Calculations on the etch step (*O)2SiF2 + HCl(g) → (*O)SiClF2 + *OH (HCl breaking the Si-O back bond; once the site has reacted with 1 HF) on amorphous SiO2 surface with an OH density of 4.1 nm⁻² (initial bond lengths at one Si site: Si–F 1.57 and 1.58 Å, Si–O 1.59 and 1.61 Å, cell area 1.45 nm²) with transition-state theory on r²SCAN+rVV10 (remark: this method missed its lab check on barriers; one patch of a glass that a learned potential made; one site of one small amorphous model; the surface is metastable, as it has a lower form) yield a log10 of the rate of crossing the barrier in s⁻¹ (from the gas at 1 Torr, per free site, 25 °C) of -13.5, a log10 of the rate of crossing the barrier in s⁻¹ (from the gas at 1 Torr, per free site, 250 °C) of -6.7, a log10 of the rate of crossing the barrier in s⁻¹ (from the gas at 1 Torr, per free site, 600 °C) of -3.0, a log10 of the rate constant of crossing the barrier in s⁻¹ (from the adsorbed state, 25 °C) of -10.3, a log10 of the rate constant of crossing the barrier in s⁻¹ (from the adsorbed state, 250 °C) of -0.9 and a log10 of the rate constant of crossing the barrier in s⁻¹ (from the adsorbed state, 600 °C) of 4.1.

Calculations on the etch step (*Si)2(*SiCl)SiCl + H2O(g) → (*Si)2SiCl(OH) + *SiHCl (H2O breaking the Si-Si dimer bond) on Cl-terminated Si(100)-(2×1) (one Cl per dimer atom) (1.18 nm² supercell) with transition-state theory on rev-vdW-DF2//r²SCAN+rVV10 (remark: r2SCAN+rVV10 missed its lab check on barriers) yield a log10 of the rate of crossing the barrier in s⁻¹ (from the gas at 1 Torr, per free site, 25 °C) of -16.3, a log10 of the rate of crossing the barrier in s⁻¹ (from the gas at 1 Torr, per free site, 250 °C) of -8.4 and a log10 of the rate of crossing the barrier in s⁻¹ (from the gas at 1 Torr, per free site, 600 °C) of -4.1.